First-principles data

r2SCAN predicts that slip by 1/2[1-10] on (111) in AlAs in F-43m (in the shuffle set, under 3% tensile strain along the plane's normal, counting the work against that constant stress) (remark: not checked against measurements) has an unstable stacking energy, atoms relaxed only perpendicular to the fault plane of 1252 mJ/m², a fraction of the full slip at which the generalized stacking fault energy peaks, relaxed only along the normal of 0.5 and a τ_max (relaxed only along the normal) of 10.34 GPa.
r2SCAN predicts that 1/3[2-1-10](0001) slip in SiC in P63mc, No. 186 (4H stacking, shuffle-type plane, 10×10²⁰ valence-band holes per cubic centimetre) (remark: not checked against measurements) has an unstable stacking energy, atoms relaxed laterally as well as along the fault normal of 3946 mJ/m² and a normalised shear displacement at the peak of the γ-line, relaxed laterally and along the normal of 0.5.